DFT results

| crystal | symmetry | system | theory | remark | result |
|---|---|---|---|---|---|
| w-aluminium nitride | - | Ti(Al)–Li(Al) complex, charge 0, spin 1/2, about Cs symmetry, nucleus: N with 4 Al at 1.89 to 1.91 Å, 2.88 Å from the atom with the most spin, mean of 2 alike | r2SCAN on HSE06 geometries | in a test radical the isotropic part was over 25% off the all-electron value | isotropic hyperfine parameter A_iso of ¹⁴N 4.34 MHz; ¹⁴N anisotropic hyperfine constant b (A∥ = a + 2b) 2.64 MHz |
| glassy Ga₂O₃ | - | 15 non-hydroxyl O atoms (those within 4 Å of the defect) at interstitial H (charge -1; as a hydroxyl; nearest metals Ga at 2.4 Å, Ga at 2.5 Å, Ga at 2.7 Å, Ga at 3.3 Å and Ga at 3.3 Å) | r²SCAN | not checked against measurements; a learned potential made the glass; metals trap two of the electrons; includes a lasting rearrangement of the glass; without the cell's charged background, about 0.2 eV higher per unit of positive charge | average O 1s XPS binding-energy shift (initial-state approximation, referenced to the same atoms without the defect) -0.19 eV |
| TaB2 | P6/mmm | C migration by the interstitial mechanism | r2SCAN+rVV10 on rescaled r2SCAN geometries | not checked against measurements; the real crystal is probably full of vacancies, unlike this ideal one | activation energy for migration in the (001) plane neglecting zero-point energy 0.64 eV; migration energy Em within the (001) plane including r2SCAN ZPE 0.59 eV |
| the reaction AlH3I* + Cu* → AlH2I* + CuH* on Al/Cu-terminated θ-CuAl2(101) | - | - | r2SCAN+rVV10//rev-vdW-DF2 | the same calculation in rev-vdW-DF2 missed its lab check | reaction barrier referenced to the separately adsorbed reactants 0.46 eV |
| indium gallium oxide (amorphous, 1 In per 5 Ga) | - | In atom (bonded to 5 O; 2.56 Å from the defect) at interstitial H (charge +1; as a hydroxyl; nearest metals Ga at 2.4 Å, In at 2.6 Å, Ga at 2.7 Å, Ga at 2.9 Å and Ga at 3.0 Å) | LAK on r2SCAN geometries | such values missed their lab check, which had only other elements; a learned potential made the glass | ¹¹⁵In quadrupole coupling C_Q (eQV_zz/h) 183 MHz |
| amorphous 3:1:1 indium-gallium-zinc oxide | - | In atom (bonded to 5 O and 1 H; to 5 O without the defect; 2.44 Å from the defect) at an O vacancy with one H 2.7 Å away (charge -1; as H on metal; the missing O was bonded to 4 In; the metals nearest to the vacant site are In at 1.9 Å, In at 2.3 Å, In at 2.6 Å, In at 2.7 Å and In at 2.8 Å) | HSE06 on r2SCAN geometries | such values missed their lab check, which had only other elements; a learned potential made the glass; it may ionize in a larger cell; metals trap two of the electrons, and in HSE06 such forms are almost never as stable as charge +1 | ¹¹⁵In quadrupole coupling C_Q (eQV_zz/h) -191 MHz |
| diamond-cubic Ge | Fd-3m | In on Ge's site next to a vacancy of Ge, in its lowest form at each charge | HSE | the spin is unsure | shift of the defect formation energy on -1.5% hydrostatic volume change, q = -1, Fermi level pinned at the valence band maximum -116 meV; shift of the defect formation energy on +1.5% hydrostatic volume change, q = -1, Fermi level pinned at the valence band maximum 102 meV; ΔEf at -2% biaxial strain in the (001) plane, lowest-energy defect orientation, q = -1, EF = E_VBM -358 meV; ΔEf at +2% biaxial strain in the (001) plane, lowest-energy defect orientation, q = -1, EF = E_VBM -51 meV; change in defect formation energy at -1% strain under uniaxial stress along [110] for charge state -1, most favorable orientation, Fermi level at the VBM -175 meV; change in defect formation energy at +1% strain under uniaxial stress along [110] for charge state -1, most favorable orientation, Fermi level at the VBM -57 meV |
| β-Si₃N₄ (0001) slab, Si-H coverage 6.0 nm⁻² and NH coverage 6.0 nm⁻² | - | etch step (*N)2(*NH)SiH + HF(g) + H2O(g) → (*N)2SiHF···*NH2 + H2O(g) (HF adding across the Si-N back bond (to *NH), with H2O as the proton's relay), 1.50 nm² surface cell | r2SCAN+rVV10 | - | pre-reaction highest occupied energy level of the slab with respect to vacuum -5.15 eV; position of the slab's lowest empty level prior to reaction, with the vacuum level set to zero -0.64 eV; Δμz per cell (TS − initial surface, z pointing out of the surface) -0.27 e Å |